First-principles data

Crystal; Space group; System; Functional; Remark; Surface binding energy per adsorbed Cl atom with respect to ½ Cl₂ (negative if favourable, not ZPE-corrected) [eV]
CuAl₂; I4/mcm; free-standing 0.8 nm thick (100) film, 8 atomic layers, both faces Al-terminated and cut 1.09 Å above the next Al layer, with 3.5 Cl atoms/nm² adsorbed in an ordered layer on the top face; PBEsol on rescaled r2SCAN geometries; not checked against measurements; -2.26